rev-vdW-DF2 gives the reaction MoCl* → Mo* + Cl* on Mo(321) precovered with 7.2 Cl per nm² (surface cell area 1.11 nm²) (remark: this method missed its lab check on clean surfaces' barriers; the layer rearranges into a higher form than its reference, and a lower one may exist; an adsorbed state may be short-lived; the barrier may be far too high, as the path may not begin at the reactant's lowest pose; the saddle has no imaginary mode on a rigid slab) a reaction barrier measured from the adsorbed reactant of 0.96 eV.

RPBE//rev-vdW-DF2 gives the bond scission of adsorbed CH$_{3}$CHCHC that gives CH$_{3}$CCHC* and H* on ruthenium (10$\bar{1}$1) a reaction barrier measured from the adsorbed reactant of 0.56 eV.